{"compound": "PbSrFeBiO6", "space_group": "F-43m", "system": "P = 6 GPa", "method": "GGA-PBEsol", "remark": "not the ground state", "density of states within about 0.2 eV of the Fermi level [states/eV per atom]": 0.301, "spin polarisation near the Fermi level [%]": -81.64, "largest spin moment on one atom [μB]": 2.342}
{"compound": "MoReS3Se", "space_group": "P3m1", "system": "+1.5% equibiaxial strain in (0001), other strain components zero", "method": "LDA", "density of states within about 0.2 eV of the Fermi level [states/eV per atom]": 0.477}
{"compound": "InFeO3", "space_group": "P6_3/mmc", "system": "(0001) biaxial strain, ε = -1%", "method": "GGA-PBEsol", "density of states within about 0.2 eV of the Fermi level [states/eV per atom]": 0.693, "spin polarisation near the Fermi level [%]": -80.43, "largest spin moment on one atom [μB]": 2.407, "energy relative to the unstrained cell [meV/atom]": 2.443, "mean in-plane stress, positive in tension [GPa]": -3.201}
{"compound": "CsLaTi2Te6", "space_group": "P-6m2", "method": "GGA-PBEsol", "density of states within about 0.2 eV of the Fermi level [states/eV per atom]": 0.527}
{"compound": "W3Ru2Al3", "space_group": "Pmm2", "system": "cell parameters taken from Ti3Ru2Al3", "method": "GGA-PBE", "density of states within about 0.2 eV of the Fermi level [states/eV per atom]": 0.481}
{"compound": "Sn2CGe", "space_group": "P3m1", "method": "LDA+SOC", "density of states within about 0.2 eV of the Fermi level [states/eV per atom]": 0.234}
{"compound": "Si4C3Ge", "space_group": "Amm2", "system": "uniaxial [010] strain of +2.4%, laterally clamped", "method": "LAK", "density of states within about 0.2 eV of the Fermi level [states/eV per atom]": 0.093}
{"compound": "ZrTiVN3", "space_group": "P3m1", "system": "uniaxial [1-100] strain of +0.8%", "method": "GGA-PBEsol", "density of states within about 0.2 eV of the Fermi level [states/eV per atom]": 0.499, "energy relative to the unstrained cell [meV/atom]": 0.741, "uniaxial stress, positive in tension [GPa]": 3.014}
{"compound": "WPtS4", "space_group": "P-6m2", "system": "(0001) biaxial strain, ε = -1%", "method": "GFN1-xTB (tight binding)", "density of states within about 0.2 eV of the Fermi level [states/eV per atom]": 0.661, "energy relative to the unstrained cell [meV/atom]": 1.072, "mean in-plane stress, positive in tension [GPa]": -0.890}
{"compound": "1T-tantalum diselenide", "system": "-3% equibiaxial strain in (0001), other strain components zero", "method": "r2SCAN+rVV10", "density of states within about 0.2 eV of the Fermi level [states/eV per atom]": 0.442, "mean Fermi velocity [10⁵ m/s]": 6.145, "energy relative to the unstrained cell [meV/atom]": 23.54, "mean in-plane stress, positive in tension [GPa]": -5.845}
{"compound": "β-PtTi", "method": "rSCAN", "density of states within about 0.2 eV of the Fermi level [states/eV per atom]": 1.308, "mean Fermi velocity [10⁵ m/s]": 4.101}
{"compound": "Hg2AsI", "space_group": "R3m", "method": "revPBE", "density of states within about 0.2 eV of the Fermi level [states/eV per atom]": 0.079}
{"compound": "Li3Ag3Sn2", "space_group": "R3m", "system": "uniaxial [1-100] strain of +1%, laterally clamped", "method": "GGA-PBE", "density of states within about 0.2 eV of the Fermi level [states/eV per atom]": 0.262, "energy relative to the unstrained cell [meV/atom]": 0.425, "uniaxial stress, positive in tension [GPa]": 0.916}
{"compound": "CuCo2Ni", "space_group": "R-3m", "method": "GGA-PBE", "density of states within about 0.2 eV of the Fermi level [states/eV per atom]": 1.027, "mean Fermi velocity [10⁵ m/s]": 3.124, "spin polarisation near the Fermi level [%]": -68.86, "largest spin moment on one atom [μB]": 1.652, "Drude plasma energy (mean over directions) [eV]": 6.291, "Drude plasma energy (in the basal plane) [eV]": 6.620}
{"compound": "ordered Ti0.5Hf0.5Si0.5Ge0.5", "space_group": "Pmmm", "method": "r2SCAN+rVV10", "density of states within about 0.2 eV of the Fermi level [states/eV per atom]": 0.476}
{"compound": "CuScGaC2", "space_group": "P-4m2", "method": "LDA", "density of states within about 0.2 eV of the Fermi level [states/eV per atom]": 0.807}
{"compound": "HfTa2Fe", "space_group": "P4/mmm", "method": "WC", "density of states within about 0.2 eV of the Fermi level [states/eV per atom]": 0.828, "mean Fermi velocity [10⁵ m/s]": 3.858, "spin polarisation near the Fermi level [%]": 0.45, "largest spin moment on one atom [μB]": 0.798}
{"compound": "PtSiCSn", "space_group": "P3m1", "system": "cell parameters taken from PbSiCSn", "method": "rev-vdW-DF2", "density of states within about 0.2 eV of the Fermi level [states/eV per atom]": 0.229}
{"compound": "CuAu2AgSn4", "space_group": "P2/m", "method": "LDA", "density of states within about 0.2 eV of the Fermi level [states/eV per atom]": 0.334}
{"compound": "IrCu5", "space_group": "C2/m", "method": "r²SCAN", "density of states within about 0.2 eV of the Fermi level [states/eV per atom]": 0.533}
{"compound": "delta-TiH2", "space_group": "Fm-3m", "method": "r²SCAN", "density of states within about 0.2 eV of the Fermi level [states/eV per atom]": 0.556, "mean Fermi velocity [10⁵ m/s]": 1.972}
{"compound": "Cu3Cd3P4", "space_group": "P-43m", "method": "GGA-PBE", "density of states within about 0.2 eV of the Fermi level [states/eV per atom]": 0.489}
{"compound": "PtIrGeSi", "space_group": "Pm", "method": "AM05", "density of states within about 0.2 eV of the Fermi level [states/eV per atom]": 0.155}
{"compound": "hexagonal dinickel silicide", "system": "P = 6 GPa", "method": "LAK", "density of states within about 0.2 eV of the Fermi level [states/eV per atom]": 0.528}
{"compound": "NaCd", "space_group": "Pmmn", "system": "uniaxial [100] strain of +1.2%", "method": "WC", "density of states within about 0.2 eV of the Fermi level [states/eV per atom]": 0.396, "energy relative to the unstrained cell [meV/atom]": 0.480, "uniaxial stress, positive in tension [GPa]": 0.436}
{"compound": "TiMoSe3Te", "space_group": "P3m1", "method": "GGA-PBEsol", "density of states within about 0.2 eV of the Fermi level [states/eV per atom]": 0.301}
{"compound": "ordered Sn0.5Si2.5C", "space_group": "Cm", "method": "GGA-PBE", "density of states within about 0.2 eV of the Fermi level [states/eV per atom]": 0.089}
{"compound": "platinum", "method": "SCAN", "density of states within about 0.2 eV of the Fermi level [states/eV per atom]": 1.627, "mean Fermi velocity [10⁵ m/s]": 4.746}
{"compound": "Fe4PtNi3", "space_group": "C2/m", "system": "(001) biaxial strain, ε = +1.5%", "method": "GGA-PBE", "density of states within about 0.2 eV of the Fermi level [states/eV per atom]": 0.653, "spin polarisation near the Fermi level [%]": -48.49, "largest spin moment on one atom [μB]": 2.751, "energy relative to the unstrained cell [meV/atom]": 4.172, "mean in-plane stress, positive in tension [GPa]": 3.671}
{"compound": "TiMo3N4", "space_group": "P-6m2", "system": "+0.8% uniaxial strain along [11-20]", "method": "GGA-PBEsol", "density of states within about 0.2 eV of the Fermi level [states/eV per atom]": 0.448, "energy relative to the unstrained cell [meV/atom]": 0.960, "uniaxial stress, positive in tension [GPa]": 4.038}
{"compound": "IrSnO4", "space_group": "Cmmm", "system": "(100) biaxial strain, ε = +2%", "method": "GGA-PBE", "density of states within about 0.2 eV of the Fermi level [states/eV per atom]": 0.471, "spin polarisation near the Fermi level [%]": -10.90, "largest spin moment on one atom [μB]": 0.331, "energy relative to the unstrained cell [meV/atom]": 14.03, "mean in-plane stress, positive in tension [GPa]": 9.338}
{"compound": "rhombohedral antimony", "space_group": "R-3m", "system": "(0001) biaxial strain, ε = +2%", "method": "GGA-PBEsol", "remark": "doubtful", "density of states within about 0.2 eV of the Fermi level [states/eV per atom]": 0.087}